DFT results

At the r²SCAN on r²SCAN+rVV10 geometries level, a Cl atom (in BClH2N; bonded to B) of the adsorbed product of the step O-BCl2* + NH3 → O-BCl(NH2)* + HCl (earlier: BCl3 binds at O-H and loses Cl as HCl) on OH-terminated α-cristobalite SiO₂(101) bearing 4.9 single Si–OH groups per square nanometer (adsorbed at an areal density of 0.61/nm²) (remark: the product may have lower forms) shows a Bader effective charge of chlorine in the ground state of -0.73 e, a Cl Bader charge (core-hole state, incl. hole charge) of 0.06 e and a number of electrons gained by the adsorbate on core-hole formation from Bader analysis, which overestimates the charge transfer of 0.13.
According to r²SCAN on r²SCAN+rVV10 geometries, a Cl atom (bonded to Si, and to Ru of the surface) of intact adsorbed SiMe3Cl on Ru(0001) surface with a 1/4 ML p(2×2) oxygen adlayer in hcp hollow sites (adsorbed at an areal density of 0.99/nm²) (remark: at best metastable, as a reacted form is lower) has a Bader effective charge of chlorine in the ground state of -0.72 e, a Cl Bader charge (core-hole state, incl. hole charge) of -0.10 e and a number of electrons gained by the adsorbate on core-hole formation from Bader analysis, which overestimates the charge transfer of 0.34.